- Hf2Ti2VN5 (I4mm, No. 107), C-for-N substitution (C_{N}) (next to 4 Hf and 2 Ti), with 20% carbon: PBEsol unit cell dimension a 3.085 Å, c 21.56 Å, avg. dopant–NN distance (6 neighbors) 2.180 Å, ΔV/V (per-atom volumes) 1.487 %
- FeNiB2 (Pmn21): PBE unit cell dimension a 3.069 Å, lattice constant b 5.225 Å, c 3.967 Å, ρ 7.107 g/cm^3, mean distance to the closest neighbouring atom 1.969 Å, separation of the closest pair of atoms 1.843 Å
- GeSiO4 (P-421m, No. 113), (100) slab, 6.5 Å thick layer: r²SCAN EA 5.42 eV
- Ga3AsSb2 (Cm, No. 8), Zn-for-Ga substitution (Zn_{Ga}) (next to 2 As and 2 Sb), 1 of 15 replaced: PBEsol unit cell dimension a 7.305 Å, lattice constant b 12.62 Å, c 4.200 Å, avg. dopant–NN distance (4 neighbors) 2.537 Å, ΔV/V (per-atom volumes) -0.616 %
- CuAlTe2 (I-42d, No. 122), (110) slab, 8.6 Å thick layer: PBEsol+D3 EA 4.07 eV
- Li6CaCl8 (Fm-3m, No. 225): LDA unit cell dimension a 10.12 Å
- monoclinic Ga2O3, F-for-O substitution (F_{O}) (site 3 of 3), 1 of 18 replaced: SevenNet-l3i5 (machine-learned potential) substitutional energy 0.21 eV
- Y3TlZnP4 (P-43m, No. 215), neutral vacancy on the Zn sublattice (V_{Zn}), cell size N_atoms = 36: PBE average outward relaxation of the first-neighbor shell around the defect 0.214 Å, maximum host-atom displacement 0.214 Å
- TiPdSi2 (Pmn21), (100) surface, 3.9 Å film: PW91 electronic DOS in a window of about ±0.2 eV centered on the Fermi energy 0.688 states/eV per atom
- SnSi4C5 (R3m, No. 160), Ge-for-Si substitution (Ge_{Si}) (site 4 of 4), 1 of 16 replaced: r²SCAN (remark: doubtful: it includes the strain energy of another functional's geometry) substitutional energy 1.29 eV
- Ru2RhAl3 (P-3m1): MACE-MPA-0 (machine-learned potential) ΔH_mix relative to RuAl (Pm-3m) and RhAl (Pm-3m) -33.57 meV atom⁻¹
- InGa3As3P (Amm2, No. 38): HSE06 computed bandgap 0.95 eV